Simulation summary

A neutral missing titanium atom (site 2 of 2) in InTi₄C₂Sb (space group P6̄m2) (32-site supercell) was studied in DFT-PBE, where its density of states within about 0.4 eV of the Fermi level equals 0.550 states/eV per atom.

Within DFT (r2SCAN), Mo₃WSe₈ (space group Pmm2) is found to have a theoretical widest gap near the Fermi level of 0.976 eV and a theoretical gap between filled and empty levels of 0.976 eV.

Within DFT-PBE, strontium subnitride (space group R3̄m) is found to have a volume of 29.9 Å³ per atom.

Within DFT-PBE, Zn substituting for Pd in FePd (space group R-3m) (1 in 16) is found to have a lattice constant a of 2.704 Å, a lattice constant c of 13.10 Å, a mean distance from the doped site to its 12 nearest neighbours of 2.678 Å and a change in volume per atom of -0.507 %.

An isolated sheet of Ge₂AsP was studied in DFT-PBE, where its ionization potential equals 5.46 eV.

Neutral antisite beryllium on the hafnium sublattice in HfBe₅ (space group P6/mmm) (Be-rich case, periodic cell with 54 atoms) was studied in SevenNet-l3i5 (machine-learned potential), where its defect formation energy equals 0.14 eV.

Within MACE-MPA-0 (machine-learned potential), a neutral zirconium interstitial in zirconium diphosphide (space group Pnma) (P-rich case, periodic cell with 24 atoms) is found to have a defect formation energy of 6.80 eV.

Within DFT-PBE, C15 Zn₂Zr (space group Fd3̄m) is found to have a lattice constant a of 7.401 Å. In the lab, it shows a = 7.381 Å (MgCu2 type).

A neutral Ti vacancy in Ti2CN (space group R-3m) (28-atom cell, from the pure elements) was studied in DFT (LDA) (remark: doubtful: it includes the strain energy of another functional's geometry), where its defect formation energy equals 6.64 eV.

SiGeCO6 (space group P2) was studied in DFT (r2SCAN) (remark: doubtful: it includes the strain energy of another functional's geometry), where its energy of formation equals -1.81 eV per atom.

Within LDA (VWN), ZrHf₂ScN (space group Cmcm) (remark: doubtful: it includes the strain energy of another functional's geometry) is found to have an energy of mixing from ScZr3N and ScHf3N in the Cmcm structure of -12.58 meV/atom.

Within B3LYP, a titanium atom occupying an antimony lattice site (6-fold site) in antimony selenide (space group Pnma) (12.5% Ti doping) is found to have a theoretical gap between filled and empty levels of 0.802 eV, a net spin moment of the cell of 1 μB and a largest spin moment on one atom of 0.911 μB.

Within vdW-DF-cx, a (010)-oriented surface of CoFe₂Mn₂ (space group Cm) (4.8 Å thin film) (remark: doubtful) is found to have a work function of 4.20 eV.

Within DFT-PBEsol, a (112̄0)-oriented surface of hexagonal delafossite copper scandium oxide (4.8 Å thin film) is found to have a theoretical band gap of 2.03 eV. In experiments on bulk CuScO2 (phase not stated), the band gap is 3.5 eV.

Within DFT-PBEsol, Zn₅S₄Se (space group R3m) is found to have a hole mass (harmonic mean over directions) of 0.384 m_e, a shear modulus (Hill average) of 32.96 GPa, a Young's modulus (Hill average) of 86.31 GPa, an elastic constant C11 of 122.3 GPa and an elastic constant C12 of 57.57 GPa.

Within DFT (LDA), a (100)-oriented surface of lautite (CuAsS) (space group Pnma) (11.2 Å thin film) is found to have an ionization potential of 4.54 eV.